When Cr on Zn's site in wurtzite ZnO (P63mc) (charge +1, 3 unpaired electrons, no free-carrier scattering, 1e20 defects/cm³, 300 K, relaxation-time approximation) is calculated with r²SCAN + T-matrix and Boltzmann transport (remark: this method missed its lab check on dopants that give free carriers; the defect's scattering is probably a little low; leaves out scattering by the defect's spin or reorientation), the phonon frequency at 50% thermal conductivity accumulation is 2.3 THz and the phonon mean free path Λ corresponding to a normalized cumulative thermal conductivity of 50% is 62 nm.